Simulation summary

Calculations on Ta3WB3 (R3m) with MACE-MPA-0 (machine-learned potential) yield a GH of 70.13 GPa, a Young's modulus (Voigt–Reuss–Hill average) of 192.2 GPa, an elastic modulus C11 of 450.3 GPa, an elastic modulus C12 of 191.2 GPa, an elastic modulus C13 of 194.7 GPa and an elastic modulus C33 of 260.0 GPa.
With rev-vdW-DF2, we obtain for C1 Te2 (Pa-3, no. 205) a GH of 3.13 GPa, a Young's modulus (Voigt–Reuss–Hill average) of 8.30 GPa, an elastic modulus C11 of 11.67 GPa, an elastic modulus C12 of 6.11 GPa, an elastic modulus C44 of 3.39 GPa and a polycrystalline Poisson's ratio ν (Hill average) of 0.326.
Calculations on Mg3Lu4Ga (P4/mmm) with PET-OMAD-S (machine-learned potential) yield a GH of 25.06 GPa, a Young's modulus (Voigt–Reuss–Hill average) of 64.78 GPa, an elastic modulus C11 of 71.15 GPa, an elastic modulus C12 of 44.59 GPa, an elastic modulus C13 of 46.27 GPa and an elastic modulus C33 of 56.10 GPa.
With EAM (force field), we obtain for Al2Co5Ni (I4/mmm) a GH of 41.49 GPa, a Young's modulus (Voigt–Reuss–Hill average) of 112.4 GPa, an elastic modulus C11 of 203.4 GPa, an elastic modulus C12 of 69.35 GPa, an elastic modulus C13 of 113.6 GPa and an elastic modulus C33 of 158.0 GPa.
Calculations on Al1 Co1 V2 (Immm, no. 71) with PET-OMat-S (machine-learned potential) yield a GH of 95.17 GPa, a Young's modulus (Voigt–Reuss–Hill average) of 242.3 GPa, a polycrystalline Poisson's ratio ν (Hill average) of 0.273, a longitudinal wave velocity of the polycrystalline aggregate of 7.019 km/s, a transverse sound velocity vt of the polycrystalline aggregate of 3.921 km/s and a θD from the mean sound velocity of 558.6 K.
Calculations on Bi1 In2 P1 (P-4m2, no. 115) with r²SCAN yield a GH of 21.68 GPa, a Young's modulus (Voigt–Reuss–Hill average) of 56.59 GPa, an elastic modulus C11 of 82.89 GPa, an elastic modulus C12 of 24.46 GPa, an elastic modulus C13 of 37.53 GPa and an elastic modulus C33 of 71.02 GPa.
Calculations on Cl5 Mn1 Tl3 (I4/mcm, no. 140) with r²SCAN yield a GH of 8.64 GPa, a Young's modulus (Voigt–Reuss–Hill average) of 22.66 GPa, an elastic modulus C11 of 28.56 GPa, an elastic modulus C12 of 12.21 GPa, an elastic modulus C13 of 17.48 GPa and an elastic modulus C33 of 29.59 GPa.
With PET-OMat-S (machine-learned potential), we obtain for Ca2 Ge1 S8 Sn1 Sr4 (C2/m, no. 12) a GH of 32.97 GPa, a Young's modulus (Voigt–Reuss–Hill average) of 81.82 GPa, a polycrystalline Poisson's ratio ν (Hill average) of 0.241, a longitudinal wave velocity of the polycrystalline aggregate of 5.204 km/s, a transverse sound velocity vt of the polycrystalline aggregate of 3.042 km/s and a θD from the mean sound velocity of 340.8 K.